formula & system & theory & remark & result \\
\hline
H/Si$_{0.5}$Ge$_{0.5}$(100)-(2×1) with two H per dimer, one on each atom & surface Si atom (bonded to H, Si and Ge, and to C of the adsorbate; 0.1 Å below the adsorbate-free surface's top heavy atom) beside intact adsorbed 1,3-dimethylimidazol-2-ylidene, surface concentration Γ = 0.82 nm⁻² & r2SCAN+rVV10 & one random arrangement of the alloy; at best metastable, as a reacted form is lower; a bond of the surface opens & bond length Si-H 1.50 Å; bond length Si-Si 2.37 Å; bond length Si-Ge 2.39 Å; bond length Si-C (to the adsorbate) 1.92 Å \\
Si(100)-(2×1) with two H atoms per dimer, one at each end & surface Si atom (bonded to H and 2 Si, and to C of the adsorbate; 0.1 Å above the adsorbate-free surface's top heavy atom) beside reacted GaMe3 (split into C2H6Ga (on Si) and CH3 (on Si)), surface concentration Γ = 0.85 nm⁻² & r2SCAN+rVV10 & other products may be lower & bond length Si-H 1.49 Å; shortest bond length Si-Si 2.35 Å; longest bond length Si-Si 2.36 Å; bond length Si-C (to the adsorbate) 1.89 Å \\